DFT results

transition-state theory on r2SCAN+rVV10 run on β-Si3N4(0001) with 6.0 OH and 6.0 NH per nm², carrying the product of O-H* + MoO2(acac)2 → O-MoO2(acac)* + Hacac, reaction MoO2(acac)* + H2 → MoHO(OH)(acac)*, 1.50 nm² cell, gas at 10 Pa (remark: not checked against measurements; the product can fall back, so it assumes a further step that takes 1 s; the slab has a lower form; with estimated vibrations) finished: log10 of net reaction events per site per second at 150 °C, disregarding competing reactions = -17.3, log10 of net reaction events per site per second at 250 °C, disregarding competing reactions = -16.2, log10 of net reaction events per site per second at 350 °C, disregarding competing reactions = -15.5, log10 of net reaction events per site per second at 450 °C, disregarding competing reactions = -14.9
transition-state theory on rev-vdW-DF2//r2SCAN+rVV10 run on OH-terminated amorphous SiO2 (4.1 OH nm⁻²), reaction pyrrole → NC4H4* + H* (by N-H scission, opening one of the surface's Si-O bonds), 1.45 nm² supercell, gas pressure 10 Pa (remark: this method missed its lab check on sticking probabilities; one patch of a glass that a learned potential made; the adsorbed and transition states count from slightly different forms of the surface; the product can fall back, so it assumes a further step that takes 1 s; the slab has a lower form; with estimated vibrations) finished: log10 of net reaction events per site per second at 150 °C, disregarding competing reactions = -15.1, log10 of net reaction events per site per second at 250 °C, disregarding competing reactions = -14.2, log10 of net reaction events per site per second at 350 °C, disregarding competing reactions = -14.1, log10 of net reaction events per site per second at 450 °C, disregarding competing reactions = -14.1
transition-state theory on r2SCAN+rVV10 run on clean ruthenium (0001) surface, reaction Ru(EtCp)2 → C14H17Ru* + H* (by C-H scission; Ru(EtCp)2 = bis(ethylcyclopentadienyl)ruthenium) at a full inhibitor layer of isopropanol (bound by iPrOH → C3H7O* + ½ H2; 3.8 per nm²), 1.57 nm² supercell, gas pressure 10 Pa (remark: not checked against measurements; an unconfirmed saddle; assumes that the H is carried off; the inhibitors move aside, over an unknown barrier; with estimated vibrations) finished: log10 of net reaction events per site per second at 150 °C, disregarding competing reactions = -1.4, log10 of net reaction events per site per second at 250 °C, disregarding competing reactions = -1.5, log10 of net reaction events per site per second at 350 °C, disregarding competing reactions = -1.5
transition-state theory on r2SCAN+rVV10 run on OH-terminated amorphous Al2O3 (7.2 OH nm⁻²), reaction [C2H3O2]* + MoOCl4 → Cl* + [C2H3O2]MoOCl3* at a full inhibitor layer of acetic acid (bound by AcOH + OH* → C2H3O2* + H2O; 5.4 per nm²), less one molecule per cell,, 1.11 nm² supercell, gas pressure 10 Pa (remark: not checked against measurements; one patch of a glass that a learned potential made; the product can fall back, so it assumes a further step that takes 1 s; the reference layer relaxed to a lower form; the slab has a lower form; with estimated vibrations) finished: log10 of net reaction events per site per second at 250 °C, disregarding competing reactions = -13.2, log10 of net reaction events per site per second at 400 °C, disregarding competing reactions = -13.1, log10 of net reaction events per site per second at 550 °C, disregarding competing reactions = -13.0